First-principles data

1. reaction NiCp(NO)* → Ni(cyclo[CCHCHCHCH])(NO)* + H* on Ni/Si-terminated NiSi(111) precovered with 5.2 CH3 per nm², slab area 1.16 × 10⁻¹⁴ cm² per cell: rev-vdW-DF2 (remark: the barrier may be too high, as the path starts above the reactants' lowest state; the layer rearranges into a higher form than its reference, and a lower one may exist) C-H distance in the transition state (breaking bond) 1.97 Å, magnitude of the transition state's imaginary frequency (rigid slab) 326 cm-1, net Bader charge on the adsorbate in the transition state -2.16 e, zero-point correction to the forward barrier -0.16 eV
2. amorphous In-Zn oxide (In:Zn = 1:3), Zn atom (bonded to 4 O; 2.88 Å from the defect) at interstitial H (charge -1; as a hydroxyl; nearest metals Zn at 2.4 Å, Zn at 2.4 Å, Zn at 2.7 Å, Zn at 2.8 Å and Zn at 2.9 Å): LAK on r2SCAN geometries (remark: such values missed their lab check; a learned potential made the glass; it may ionize in a larger cell; metals trap two of the electrons, and in HSE06 such forms are almost never as stable as charge +1; includes a lasting rearrangement of the glass; the sign means little, as η is near 1) quadrupole coupling C_Q of ⁶⁷Zn -15.6 MHz
3. Al(CH3CH(CH2)CH3)2Cp adsorbed on Al-terminated D023-ZrAl3(110): r2SCAN+rVV10//rev-vdW-DF2 (remark: the same calculation in rev-vdW-DF2 missed its lab check; some starts fell apart, so it may be short-lived) formation energy (against Al(CH3CH(CH2)CH3)2Cp(g)) -1.34 eV, formation energy (against Al(s), CH4(g) and H2(g)) 10.92 eV
4. H-passivated Si0.5Ge0.5(100)-2×1 surface with one H atom per dimer atom, band of the antisymmetric C-H stretch of CH3 bonded to N (mixed with the antisymmetric C-H stretch of CH3 bonded to C; the higher in wavenumber of 2 such; one mode per cell) at the reacting site after the step Si-H* + Hf(NEtMe)4 → Si-Hf(NEtMe)3* + HNEtMe, computational cell 1.2 nm² in area: PBEsol (remark: one random arrangement of the alloy; the product may have lower forms) harmonic wavenumber 3017 cm-1
5. monoclinic Ga2O3, silicon–nitrogen complex (Si_Ga–N_O), charge 0, at a 4-fold site of O and a 4-fold site of Ga, Cs symmetry, local vibrational mode: the 2nd highest of 4: HSE06 at r2SCAN's lattice (remark: its lab check passed, but had no case like this; may lie within the host's longitudinal optical band) harmonic wavenumber 850 cm-1
6. bond scission step SiHCl3* → SiCl3* + H* on the Co/Si-terminated (100) facet of CoSi at an initial coverage of 8.5 Cl* per nm², slab area 1.17 × 10⁻¹⁴ cm² per cell: r2SCAN+rVV10//rev-vdW-DF2 (remark: the same calculation in rev-vdW-DF2 missed its lab check on clean surfaces' barriers; the layer rearranges into a higher form than its reference, and a lower one may exist; any barrier to entering the layer is left out; the slab's lower magnetic state isn't used) energy of the transition state relative to the gas-phase reactant 1.48 eV
7. gaseous CoCp(PMe3), name: (cyclopentadienyl)(trimethylphosphine)cobalt: ωB97M-V//ωB97X-D3(BJ) (remark: more diffuse functions might bind the anion more; the ion is at best metastable) Co 3d share of the extra electron's orbital in the relaxed anion 59 %, Co 4s share of the extra electron's orbital in the relaxed anion 16 %, C 2p share of the extra electron's orbital in the relaxed anion 8 %, P 3p share of the extra electron's orbital in the relaxed anion 6 %, share of the extra electron's orbital in the relaxed anion that lies outside the free atoms' occupied shells 9 %, root-mean-square radius of the extra electron's orbital in the relaxed anion 1.7 Å
8. water attack that cleaves the Ti–N bond of the oxidized titanium nitride surface model TiF3-NHTi(OH)3 in an aqueous medium, microsolvated by 3 additional waters, hydrolysis in pure water: PBE0-D3(BJ)/SMD//B3LYP-D4 (remark: this method missed its lab check; the metal has fewer neighbors than in many solids, so may react far more easily than its film; the metal may hold too few waters; ωB97M-V's barriers on metals are below measured ones; forms with a further bridge, which can be much lower, were left out) Gibbs energy barrier at 25 °C (largest rise from the reactants or any minimum reached first) 34.2 kJ/mol, log10 of the Eyring rate per bond in s⁻¹ (25 °C, in pure water) 6.8
9. gaseous Ni(CO)3, name: tricarbonylnickel: binary-encounter-Bethe (BEB) theory on G0W0 levels//ωB97X-D3(BJ) (remark: not checked against measurements) electron-impact ionization rate coefficient (Maxwellian electrons, kT = 2 eV) 4.1e-16 m³/s, electron-impact ionization rate coefficient (Maxwellian electrons, kT = 3 eV) 2.6e-15 m³/s, electron-impact ionization rate coefficient (Maxwellian electrons, kT = 5 eV) 1.5e-14 m³/s, electron-impact ionization rate coefficient (Maxwellian electrons, kT = 10 eV) 7.5e-14 m³/s
10. Sr-substituted polar orthorhombic Hf0.25Zr0.75O2 with Sr on 3.12% of cation sites and 1.56% of the O sites vacant to compensate it, fully relaxed, one Zr24Hf7SrO63 SQS, uniform switching through the tetragonal P4_2/nmc structure: r2SCAN+rVV10 (remark: this method missed its lab check; real films switch at far lower fields) intrinsic coercive field from the path's steepest slope (forward) 9.8 MV/cm, intrinsic coercive field from the path's steepest slope (backward) 5.9 MV/cm
11. amorphous Nb2O5, one triplet O2 molecule, at one cell's bottleneck, in a ring of 8 Nb and 8 O atoms, centred 1.94 Å from the nearest atom of the undisturbed glass, closest contact O to O 2.37 Å: PBE0-D3(BJ) on r2SCAN+rVV10 geometries (remark: not checked against measurements; a learned potential made the glass; bonds of the glass change; the search can miss sites where the gas takes an electron or reacts; a lower path may be missing; counted from a lower form of the glass) barrier to diffusion (highest point of the easiest path through the glass, relative to the lowest site) 2.03 eV
12. transition state of the gas-phase silylation TaH3Cp2 + Si2H6 → TaH2(SiH3)Cp2 + SiH4, reaction path with spin multiplicity 1: ωB97X-D3(BJ) Ta-H distance (breaking bond) 1.77 Å, Ta-H Mayer bond order (breaking bond) 0.67, Si-Si distance (breaking bond) 2.43 Å, Si-Si Mayer bond order (breaking bond) 0.78, Ta-Si distance (forming bond) 3.06 Å, Ta-Si Mayer bond order (forming bond) 0.34
13. amorphous GaZnO_x (Ga/Zn = 1/5), Ga atom (bonded to 4 O; 3.24 Å from the defect) at an O vacancy (charge +2; the missing O was bonded to 4 Zn; nearest metals Zn at 2.1 Å, Zn at 2.4 Å, Zn at 2.6 Å, Zn at 3.0 Å and Ga at 3.2 Å): r²SCAN (remark: not checked against measurements; a learned potential made the glass; includes a lasting rearrangement of the glass; without the cell's charged background, about 0.2 eV higher per unit of positive charge; with the core hole its sign may differ) initial-state Ga 1s binding-energy shift (relative to its element's mean in the defect-free film) 0.31 eV, initial-state Ga 1s binding-energy shift (relative to the same atom without the defect) 0.47 eV
14. Co (Fm-3m), pair of substitutional titanium (replacing cobalt) and interstitial carbon atoms, 108-site cell, d_pair = 3.92 Å, 1 host neighbor in common, CN(C–Co) = 6: PBEsol on rescaled r2SCAN geometries (remark: not checked against measurements) binding energy (positive if they attract) -0.040 eV
15. silanol-terminated SiO2 (α-cristobalite, (101) face) with 4.9 single ≡Si–OH sites per nm², O atom (in HMnO; bonded to H and Mn; accepting an H bond from O) of the adsorbed product of the step O-Mn(EtCp)* + H2O → O-Mn(OH)* + EtCpH (earlier: Mn(EtCp)2 binds at O-H and loses EtCp as EtCpH), adsorption density 0.61 nm⁻²: PBEsol ΔSCF on r2SCAN+rVV10 geometries (remark: not checked against measurements; the product may have lower forms) core-level O 1s binding-energy shift (relative to O bonded to 2 H in gaseous H2O) -2.22 eV
16. PtSSe on PtS2 with the Se plane at the interface (Se-Pt-S upward), AbC AbC stacking, site order bottom to top, uppercase = anion, coherently strained layers: LDA (remark: not checked against measurements) valence band maximum relative to the vacuum above -5.881 eV, conduction band minimum relative to the vacuum above -5.332 eV
17. Ir (Fm-3m), adsorbed atomic N on the (111) surface, unreconstructed, with the B step (close-packed, with a triangular microfacet), on the vicinal (332) surface with terraces 12.5 Å wide, one N per 8.1 Å of step, with N at the step, bonded to 2 Ir of the step's edge: r2SCAN+rVV10 on rescaled PBEsol geometries (remark: not checked against measurements) energy relative to its best terrace site -0.43 eV
18. 1T-TiS2 monolayer, free-standing, with one top-side S point vacancy and one Cd atom, adsorption from the upper side, 47 sheet atoms per supercell: r2SCAN+rVV10 work function (on the atom's side) 5.36 eV
19. O vacancy with added H near the Si4O5N2/Si(001) interface, a-Si4O5N2 side of interface 1, d = 1.5 Å: HISS (remark: one site in one model; one charge is only metastable; the passivant doesn't stay bonded at the defect; its rebonding leaves an atom further out short of a bond; the same calculation in HSE06 missed its lab check) transition level above valence band of Si (+1/0) 1.55 eV
20. gaseous Ti(CH3CH(CH3)O)3(CH3C(CH3)O): ωB97M-V//ωB97X-D3(BJ) ground-state spin multiplicity 2
21. diffusion of the pair of substitutional Ti and a vacancy on Ni sites along the Σ5 (210)[001] symmetric tilt grain boundary in CsCl-type NiAl: RPBE (remark: not checked against measurements; the defect's lowest form includes an antisite, and might come apart; a path might leave an antisite behind; a lower path may exist) migration barrier (along [001]) 1.96 eV, migration barrier (along [1-20]) 2.65 eV, migration barrier in the easiest direction minus the bulk's -0.51 eV, migration barrier in the easiest direction minus the bulk's, plus the segregation energy -1.73 eV
22. added Rh atom in a-Hf2Si2O5N2, q = -1 e, Fermi level in mid-gap, arithmetic mean over the global-minimum sites of the cells: r2SCAN+rVV10 on r2SCAN geometries (remark: not checked against measurements; a learned potential made the glass) solution energy (against bulk Rh) 2.17 eV, solution energy (against a free Rh atom) -3.61 eV
23. Ga_Si defect 4.5 Å beneath the Mo/Si-terminated tetragonal MoSi2(110) surface: BEEF-vdW on rescaled rev-vdW-DF2 geometries (remark: the same calculation in rev-vdW-DF2 missed its lab check on pure metals) substitution energy (Ga taken from gaseous GaH3 minus 3/2 H2, Si returned to solid Si) -0.65 eV
24. nitrogen substituting for oxygen near the interface of amorphous Al2O3 on amorphous In3GaZn2O8, mixed Ga/In/Zn coordination (1/1/2), 6.9 Å inside a-In3GaZn2O8 from interface 1: HSE06 (remark: one site in one model; shallow levels aren't counted; includes a wider rearrangement of the stack; a more oxidized form may be more stable) stable charge with the Fermi level at the VBM of amorphous In3GaZn2O8 5 e, stable charge with the Fermi level at the CBM of amorphous In3GaZn2O8 -1 e